Simulation summary

Si, substitutional Bi next to a Si interstitial, net spin 0 μB at charge +1 and 1 μB at charge 0, in a metastable form at charge 0 / HSE06 / mass-weighted displacement ΔQ between the charge states (+1/0) 1.26 amu^½ Å / largest displacement of an atom between the charge states (+1/0) 0.09 Å
C-type Y₂O₃, Ca dopant on an Y site, on the Y site with 6 O neighbours at a mean 2.28 Å, net spin 2 μB at charge +1 and 1 μB at charge 0 / HSE06 (remark: the same atoms are lower as another defect) / mass-weighted displacement ΔQ between the charge states (+1/0) 2.66 amu^½ Å / largest displacement of an atom between the charge states (+1/0) 0.15 Å
C [Fd-3m], Mn on C's site, net spin 2 μB at charge +1 and 1 μB at charge 0 / DD-r²SCAN / mass-weighted displacement ΔQ between the charge states (+1/0) 0.20 amu^½ Å / largest displacement of an atom between the charge states (+1/0) 0.02 Å
beta-Si₃N₄, B dopant on a Si site next to a C dopant on a Si site, net spin 1 μB at charge 0 and 0 μB at charge -1, in a metastable form at charge -1 / HISS (remark: the pair isn't bound at some charges) / mass-weighted displacement ΔQ between the charge states (0/-1) 1.12 amu^½ Å / largest displacement of an atom between the charge states (0/-1) 0.12 Å
interstitial hydrogen near the interfaces of Si₃N₄ with the two polar faces of Al₀.₂₅Ga₀.₇₅N, 0.1 Å into the amorphous Si3N4 from interface 2, the N face, (000-1), of Al0.25Ga0.75N against Si3N4, bonded to 1 N at charge +1, bonded to 1 Si at charge -1 / HSE06 (remark: one site in one model; includes a wider rearrangement of the stack; its depth differs with its charge; this method missed its lab check; includes rebonding) / mass-weighted displacement ΔQ between the charge states (+1/-1) 13.4 amu^½ Å
β-Ga₂O₃ [C2/m], F dopant on an O site next to a vacancy on the Ga sublattice, on the Ga site with 4 O neighbours at a mean 1.84 Å and the O site with 3 Ga neighbours at a mean 1.91 Å, net spin 3 μB at charge +1 and 2 μB at charge 0, in a metastable form at charge 0 / DD-r²SCAN (remark: the spin is unsure) / mass-weighted displacement ΔQ between the charge states (+1/0) 2.52 amu^½ Å / largest displacement of an atom between the charge states (+1/0) 0.15 Å
alpha-quartz SiO2 [P3221], As on Si's site next to Zr on Si's site, net spin 0 μB at charge +1 and 1 μB at charge 0 / HSE06 (remark: one charge is never the lowest (negative U)) / mass-weighted displacement ΔQ between the charge states (+1/0) 7.46 amu^½ Å / largest displacement of an atom between the charge states (+1/0) 0.74 Å
P on Si's site near the interface of Si4O5N2 on Si(001), 1.6 Å into the amorphous Si4O5N2 from interface 2, at a site bonded to 1 N + 3 O / HSE06 (remark: one site in one model; one charge is only metastable; includes a wider rearrangement of the stack; this method missed its lab check; includes rebonding) / mass-weighted displacement ΔQ between the charge states (+1/-1) 14.8 amu^½ Å
interstitial O near the Si(001)/Si₂N₂O interface, 0.3 Å into the Si from interface 2, bonded to 2 Si at charge 0, bonded to 2 Si at charge -2 / HSE06 (remark: one site in one model; one charge is only metastable; the defect moves or rebonds away from this site; this method missed its lab check; includes rebonding) / mass-weighted displacement ΔQ between the charge states (0/-2) 21.8 amu^½ Å
bixbyite In₂O₃, Ca dopant on an In site, on the In site with 6 O neighbours at a mean 2.18 Å, net spin 2 μB at charge +1 and 1 μB at charge 0 / DD-r²SCAN (remark: the same atoms are lower as another defect) / mass-weighted displacement ΔQ between the charge states (+1/0) 3.38 amu^½ Å / largest displacement of an atom between the charge states (+1/0) 0.27 Å
rutile TiO₂, Fe dopant on a Ti site, net spin 4 μB at charge +2 and 3 μB at charge +1 / HISS (remark: one charge is never the lowest (negative U); the spin is unsure; depends on the cell's size) / mass-weighted displacement ΔQ between the charge states (+2/+1) 2.67 amu^½ Å / largest displacement of an atom between the charge states (+2/+1) 0.24 Å
wurtzite ZnO [P63mc], N on O's site next to interstitial H, net spin 1 μB at charge +1 and 0 μB at charge 0, in a metastable form at charge 0 / HISS / mass-weighted displacement ΔQ between the charge states (+1/0) 4.06 amu^½ Å / largest displacement of an atom between the charge states (+1/0) 0.69 Å
4H-SiC [P6₃mc], Mg dopant on a Si site next to a Si-on-C antisite defect, on the quasi-cubic site of C and the quasi-cubic site of Si, net spin 1 μB at charge +1 and 0 μB at charge 0, in a metastable form at charge +1 / HISS (remark: one charge is never the lowest (negative U)) / mass-weighted displacement ΔQ between the charge states (+1/0) 3.24 amu^½ Å / largest displacement of an atom between the charge states (+1/0) 0.46 Å
alpha-Al₂O₃ [R3̄c], Hf dopant on an Al site next to interstitial H, net spin 0 μB at charge +2 and 1 μB at charge +1, in a metastable form at charge +2 / HISS (remark: one charge is never the lowest (negative U); the pair isn't bound at some charges) / mass-weighted displacement ΔQ between the charge states (+2/+1) 2.29 amu^½ Å / largest displacement of an atom between the charge states (+2/+1) 1.12 Å
O interstitial near the interface of SiO₂ and Si₀.₇₅Ge₀.₂₅(110) strained to Si, 1.8 Å into the Si0.75Ge0.25 from interface 1, bonded to 2 Si at charge 0, bonded to 2 Si at charge -2 / HSE06 (remark: one site in one model; one charge is only metastable; this method missed its lab check; includes rebonding) / mass-weighted displacement ΔQ between the charge states (0/-2) 12.8 amu^½ Å
ferroelectric orthorhombic HfO₂, N dopant on an O site, on the O site with 4 Hf neighbours at a mean 2.18 Å, net spin 0 μB at charge +5 and 1 μB at charge +4, in a metastable form at charge +4 / HSE06 (remark: it has rearranged away from the named sites; one charge is never the lowest (negative U); an unsure charge correction; a lower structure may be missing) / mass-weighted displacement ΔQ between the charge states (+5/+4) 6.16 amu^½ Å / largest displacement of an atom between the charge states (+5/+4) 0.32 Å
AlN, As dopant on an Al site, net spin 1 μB at charge -1 and 0 μB at charge -2 / r2SCAN (remark: one charge is never the lowest (negative U)) / mass-weighted displacement ΔQ between the charge states (-1/-2) 1.82 amu^½ Å / largest displacement of an atom between the charge states (-1/-2) 0.22 Å
InGaZnO₄ [P2/m], Ga-on-Zn antisite defect next to an O interstitial, with its cations ordered, net spin 0 μB at charge +1 and 1 μB at charge 0, in a metastable form at charge +1 / HISS (remark: one charge is never the lowest (negative U); the pair isn't bound at some charges) / mass-weighted displacement ΔQ between the charge states (+1/0) 6.04 amu^½ Å / largest displacement of an atom between the charge states (+1/0) 0.84 Å
Ga-on-Hf substitutional defect near the amorphous HfO₂/amorphous In₃GaZn₂O₈ heterointerface, 1.9 Å into the amorphous HfO2 from interface 1, at a site bonded to 8 O / HSE06 (remark: one site in one model; includes a wider rearrangement of the stack; involves a charge at which the stack's own anions bond to each other; not converged with the cell's size; this method missed its lab check; includes rebonding) / mass-weighted displacement ΔQ between the charge states (+1/-1) 12.9 amu^½ Å
wurtzite GaN [P63mc], O on N's site next to interstitial H, net spin 1 μB at charge +1 and 0 μB at charge 0, in a metastable form at charge 0 / r2SCAN (remark: one charge is never the lowest (negative U); the pair isn't bound at some charges; one charge would lose its carrier to a band) / mass-weighted displacement ΔQ between the charge states (+1/0) 2.28 amu^½ Å / largest displacement of an atom between the charge states (+1/0) 0.47 Å
O interstitial near the o-HfO₂(100)/a-SiO₂ interface, 0.1 Å into the orthorhombic HfO2 from interface 1, bonded to 1 Hf + 1 O at charge +1, bonded to 1 Hf + 1 Si at charge -2 / HSE06 (remark: one site in one model; a metastable level; this method missed its lab check; includes rebonding) / mass-weighted displacement ΔQ between the charge states (0/-1) 14.2 amu^½ Å
zinc-blende ZnSe [F-43m], vacancy of Zn, net spin 0 μB at charge 0 and 1 μB at charge -1, in a metastable form at charge -1 / HSE06 / mass-weighted displacement ΔQ between the charge states (0/-1) 11.95 amu^½ Å / largest displacement of an atom between the charge states (0/-1) 0.67 Å
cubic BAs, vacancy on the As sublattice, net spin 1 μB at charge 0 and 0 μB at charge -1 / r2SCAN (remark: the same atoms are lower as another defect; the spin is unsure; may be a broken-symmetry spin state) / mass-weighted displacement ΔQ between the charge states (0/-1) 0.80 amu^½ Å / largest displacement of an atom between the charge states (0/-1) 0.04 Å
rhombohedral LaAlO3 [R-3c], Mg on Al's site, net spin 3 μB at charge +2 and 2 μB at charge +1 / HSE06 / mass-weighted displacement ΔQ between the charge states (+2/+1) 2.74 amu^½ Å / largest displacement of an atom between the charge states (+2/+1) 0.17 Å
regular germanium-germanium bond close to the Ge(001)/nitrided GeO₂ interface, 1.1 Å into the Ge from interface 2, at a site bonded to 3 Ge + 1 N / HSE06 (remark: one site in one model; one charge is only metastable; this method missed its lab check; includes rebonding) / mass-weighted displacement ΔQ between the charge states (+2/0) 13.8 amu^½ Å
O_i near the a-HfO₂/a-In₂O₃ interface, 1.7 Å into the amorphous HfO2 from interface 2, bonded to 2 In + 1 O at charge +2, bonded to 2 Hf + 1 In at charge -2 / HSE06 (remark: one site in one model; one charge is only metastable; the defect moves or rebonds away from this site; not converged with the cell's size; this method missed its lab check; includes rebonding) / mass-weighted displacement ΔQ between the charge states (0/-1) 33.1 amu^½ Å
HfZrO4 [Pc], Sc on Hf's site next to a vacancy of O, on the O site with 2 Hf + 1 Zr neighbours at a mean 2.11 Å, net spin 0 μB at charge +1 and 1 μB at charge 0 / HISS / mass-weighted displacement ΔQ between the charge states (+1/0) 2.86 amu^½ Å / largest displacement of an atom between the charge states (+1/0) 0.21 Å
CdTe, interstitial H, net spin 1 μB at charge 0 and 0 μB at charge -1 / HISS (remark: one charge is never the lowest (negative U)) / mass-weighted displacement ΔQ between the charge states (0/-1) 17.32 amu^½ Å / largest displacement of an atom between the charge states (0/-1) 2.52 Å
InP, Ag dopant on an In site, net spin 2 μB at charge 0 and 1 μB at charge -1 / r2SCAN / mass-weighted displacement ΔQ between the charge states (0/-1) 1.93 amu^½ Å / largest displacement of an atom between the charge states (0/-1) 0.07 Å
O_i near the a-HfO₂/a-InGa₃Zn₂O₈ interface, 3.1 Å into the amorphous HfO2 from interface 1, bonded to 1 Hf + 2 O at charge +2, bonded to 4 Hf at charge -2 / HSE06 (remark: one site in one model; includes a wider rearrangement of the stack; the defect moves or rebonds away from this site; not converged with the cell's size; its depth differs with its charge; this method missed its lab check; includes rebonding) / mass-weighted displacement ΔQ between the charge states (0/-2) 29.1 amu^½ Å
MgO, C dopant on an O site, net spin 0 μB at charge +6 and 1 μB at charge +5 / r2SCAN (remark: it has rearranged away from the named sites; one charge is never the lowest (negative U); an unsure charge correction; one charge would lose its carrier to a band) / mass-weighted displacement ΔQ between the charge states (+6/+5) 1.91 amu^½ Å / largest displacement of an atom between the charge states (+6/+5) 0.20 Å
tetragonal GeO₂, Ga dopant on a Ge site, net spin 1 μB at charge 0 and 0 μB at charge -1 / HSE06 / mass-weighted displacement ΔQ between the charge states (0/-1) 2.18 amu^½ Å / largest displacement of an atom between the charge states (0/-1) 0.16 Å